r2SCAN+rVV10 run on interstitial H near the interface of amorphous Al2O3 on SnO(001), 5.3 Å into the SnO from interface 2, bonded to 1 O at charge +1, bonded to 2 Sn at charge -1 (remark: one site in one model; shallow levels aren't counted) finished: stable charge state across the SnO band gap = 1 e